Calculated properties

Formula & Functional & Remark & Result \\
\hline
a-Hf-Zr-Si-O (cation ratio Hf:Zr:Si = 62:20:18) & r2SCAN+rVV10 & a learned potential made the glass & density 7.344 g/cm³; Young's modulus 120 GPa; mean coordination of the cations 5.94; mean bond length 2.053 Å; formation energy -3.57 eV/atom \\
Co-B-Hf metallic glass (27 at.% B and 13 at.% Hf, balance Co) & r2SCAN meta-GGA & a learned potential made the glass & density 9.717 g/cm³; mean coordination 11.7; mean bond length 2.443 Å; formation energy -0.153 eV/atom \\
a-Se-Si (43 at.% Si, balance Se) & r2SCAN+rVV10 & a learned potential made the glass & density 3.215 g/cm³; Young's modulus 21.7 GPa; mean coordination 2.87; mean bond length 2.309 Å; formation energy -0.301 eV/atom \\
amorphous hafnium aluminum zirconium silicon oxide (Hf$_{0.36}$Al$_{0.29}$Zr$_{0.23}$Si$_{0.12}$O$_{1.855}$) & r2SCAN+rVV10 & a learned potential made the glass & density 6.016 g/cm³; Young's modulus 133 GPa; mean coordination of the cations 5.62; mean bond length 2.004 Å; formation energy -3.47 eV/atom \\
a-Se-Ge-Sb (12 at.% Ge and 12 at.% Sb, balance Se) & r2SCAN+rVV10 & a learned potential made the glass & density 4.530 g/cm³; Young's modulus 14.8 GPa; mean coordination 2.40; mean bond length 2.455 Å; formation energy -0.0943 eV/atom \\
Co-B-P metallic glass (20 at.% B and 9 at.% P, balance Co) & r2SCAN meta-GGA & a learned potential made the glass & density 8.009 g/cm³; mean coordination 11.8; mean bond length 2.384 Å; formation energy -0.0628 eV/atom \\
amorphous Fe48Ta20Co18B14 & r2SCAN meta-GGA & a learned potential made the glass & density 10.43 g/cm³; mean coordination 12.3; mean bond length 2.576 Å; formation energy 0.0266 eV/atom \\
amorphous Fe67Co18Nb8B7 & r2SCAN meta-GGA & a learned potential made the glass & density 7.883 g/cm³; mean coordination 12.5; mean bond length 2.576 Å; formation energy 0.0787 eV/atom \\
amorphous In57Sn28Al15 oxide & r2SCAN+rVV10 & a learned potential made the glass & density 6.369 g/cm³; Young's modulus 117 GPa; mean coordination of the cations 5.57; mean bond length 2.088 Å; formation energy -1.97 eV/atom \\
amorphous Co67Zr17P16 & r2SCAN meta-GGA & a learned potential made the glass & density 7.832 g/cm³; mean coordination 12.0; mean bond length 2.610 Å; formation energy -0.297 eV/atom \\
a-AlMgSrON (29.7 at.% Al, 11.2 at.% Mg, 7.8 at.% Sr, 27.2 at.% O and 24.1 at.% N) & r2SCAN+rVV10 & a learned potential made the glass & density 3.325 g/cm³; Young's modulus 134 GPa; mean coordination of the cations 4.52; mean bond length 2.093 Å; formation energy -2.21 eV/atom \\
amorphous tantalum tungsten niobium oxide (Ta$_{0.59}$W$_{0.27}$Nb$_{0.14}$O$_{2.635}$) & r2SCAN+rVV10 & a learned potential made the glass & density 6.630 g/cm³; Young's modulus 84.4 GPa; mean coordination of the cations 5.54; mean bond length 1.930 Å; formation energy -2.77 eV/atom \\